DFT results

crystal  space group  method  εs  lab value
LuAlF6  I4/m  r²SCAN  5.2  -
CsHf₂Se₃F₃  #147  r²SCAN+rVV10  19.3  -
PbHfF₆  #67  r²SCAN  17.3  -
Na₂SiN₂  #72  r²SCAN  10.2  -
ZnSb₂  #33  r²SCAN+rVV10  13.5  -
CsCdScTe₃  #63  r²SCAN+rVV10  16.5  -
PbLa₂S₄  #17  r²SCAN+rVV10  51.7  -
yttrium orthoborate (YBO₃)  #167  r²SCAN  12.6  -
lanthanum sulfobromide (LaSBr)  #62  r²SCAN  16.6  -
Na₃TaSe₄  #217  r²SCAN  13.7  -
lead dichloride (PbCl₂)  #225  r²SCAN  33.9  PbCl2 (Pnma): static permittivity = 33.5 (293 K, at 500 kHz)
Mg₃BiN  #221  r²SCAN+rVV10  26.1  -